| Crystal | Theory | Remark | Desorption rate constant at 200 °C, log10(k/s⁻¹) | Desorption rate constant at 300 °C, log10(k/s⁻¹) | Desorption rate constant at 400 °C, log10(k/s⁻¹) |
|---|---|---|---|---|---|
| Ir(111) with adsorbed IrO2 | detailed balance with unit sticking on optB88-vdW//rev-vdW-DF2 | the same calculation in rev-vdW-DF2 missed its lab check on binding energies | -25.2 | -17.8 | -12.6 |